First-principles data

Within MACE-MPA-0 (machine-learned potential), Si replacing Al in Ag7Al (No. 225) (substituted fraction x = 1/4) is found to have a substitution energy of 0.90 eV.
Pb replacing Al (site 1 of 2) in monocalcium aluminate (CaAl2O4) (No. 11) (substituted fraction x = 1/8) was studied in HSE, where its substitution energy equals 8.53 eV.